{"formula": "initially bare NiAl(110), after adsorbing 17.3 O per nm²", "case": "reaction H2O(g) → O(surface) + H2(g), 0.92 nm² cell", "xc": "r²SCAN+rVV10", "remark": "this method missed its lab check; a rebuilt layer, which a real surface needn't reach; r2SCAN+rVV10's magnetism here may be an artefact", "average reaction energy from zero to this coverage [eV]": -1.69}
{"formula": "Ir(111), with a quarter layer of O in fcc hollows (2×2), after adsorbing 7.9 Cl per nm²", "case": "reaction 1/2 Cl2(g) → Cl(surface), cell area 1.02 nm²", "xc": "RPBE//r²SCAN+rVV10", "remark": "r2SCAN+rVV10 missed its lab check", "average reaction energy from zero to this coverage [eV]": -0.57, "coverage-averaged reaction energy, 3.9 nm⁻² → this coverage [eV]": -0.10}
{"formula": "amorphous HfO₂, initial OH coverage 6.7 nm⁻², adsorbed HCl amount 6.7 nm⁻²", "case": "reaction HCl(g) → HCl(surface, split or whole), cell area 1.20 nm²", "xc": "(RPA+rSE)@PBEsol//r²SCAN+rVV10", "remark": "not checked against measurements; a rebuilt layer, which a real surface needn't reach; one patch of a glass that a learned potential made; rSE may overbind here", "average reaction energy from zero to this coverage [eV]": -0.97}
{"formula": "H-covered Si(100) at 10.2 H atoms/nm², starting from the clean p(2×2) buckled-dimer surface", "case": "reaction 1/2 H2(g) → H(surface), cell area 1.18 nm²", "xc": "r²SCAN+rVV10", "remark": "this method missed its lab check on metals; a rebuilt layer, which a real surface needn't reach", "average reaction energy from zero to this coverage [eV]": -0.76, "coverage-averaged reaction energy, 8.5 nm⁻² → this coverage [eV]": -0.15}
{"formula": "fluorinated bixbyite In₂O₃(111) with 3.4 μ-F per nm², after each of 1.1 O per nm² was exchanged for 2 F", "case": "reaction O(surface) + 2 HF(g) → 2 F(surface) + H2O(g), cell area 1.78 nm²", "xc": "rev-vdW-DF2//r²SCAN+rVV10", "remark": "not checked against measurements", "average reaction energy from zero to this coverage [eV]": -1.16, "coverage-averaged reaction energy, 0.6 nm⁻² → this coverage [eV]": -1.03}
{"formula": "initially bare CoSi2(111), ending in a Si-Co-Si trilayer, after adsorbing 3.6 F per nm²", "case": "reaction HF(g) → F(surface) + 1/2 H2(g), cell area 1.10 nm²", "xc": "RPBE//r²SCAN+rVV10", "remark": "not checked against measurements", "average reaction energy from zero to this coverage [eV]": -0.82}
{"formula": "(0001) surface of AlN, three quarters of its topmost aluminum atoms capped by NH₂ and the remainder by NH₃, after exchanging 3.0 NH₂ per square nanometer for bromine", "case": "reaction NH2(surface) + HBr(g) → Br(surface) + NH3(g), cell area 1.00 nm²", "xc": "(RPA+rSE)@PBEsol//r²SCAN+rVV10", "remark": "not checked against measurements; a rebuilt layer, which a real surface needn't reach; the polar slab has an unscreened field", "average reaction energy from zero to this coverage [eV]": -0.83}
{"formula": "H-covered Ge(100) at 9.4 H atoms/nm², starting from the clean p(2×2) buckled-dimer surface", "case": "reaction H(g) → H(surface), cell area 1.28 nm²", "xc": "rev-vdW-DF2//r²SCAN+rVV10", "remark": "r2SCAN+rVV10 missed its lab check on metals; a rebuilt layer, which a real surface needn't reach", "average reaction energy from zero to this coverage [eV]": -2.71}
{"formula": "hydroxylated wurtzite ZnO(0001) with 5.6 bridging OH per nm², after replacing 0.9 OH per nm² by F", "case": "reaction OH(surface) + 1/2 F2(g) → F(surface) + 1/2 O2(g) + 1/2 H2(g), cell area 1.08 nm²", "xc": "rev-vdW-DF2//r²SCAN+rVV10", "remark": "not checked against measurements; the polar slab has an unscreened field", "average reaction energy from zero to this coverage [eV]": -0.66}
{"formula": "β-Si₃N₄(0001) terminated by 6.0 NH₂ and 6.0 NH per nm², after substitution of 0.7 NH₂ per nm² by Cl", "case": "reaction NH2(surface) + 1/2 Cl2(g) → Cl(surface) + 1/2 N2(g) + H2(g), cell area 1.50 nm²", "xc": "r²SCAN+rVV10", "remark": "not checked against measurements", "average reaction energy from zero to this coverage [eV]": -0.42}
{"formula": "Ru(0001) + 1.3 Br/nm² (adsorbed on the bare surface)", "case": "reaction HBr(g) → Br(surface) + 1/2 H2(g), cell area 0.76 nm²", "xc": "rev-vdW-DF2//r²SCAN+rVV10", "remark": "r2SCAN+rVV10 missed its lab check", "average reaction energy from zero to this coverage [eV]": -2.03}
{"formula": "initially bare TiN(100), after adsorbing 11.2 O per nm²", "case": "reaction H2O(g) → O(surface) + H2(g), 0.71 nm² cell", "xc": "r²SCAN+rVV10", "remark": "not checked against measurements; a rebuilt layer, which a real surface needn't reach; the slab may be too thin", "average reaction energy from zero to this coverage [eV]": -0.86}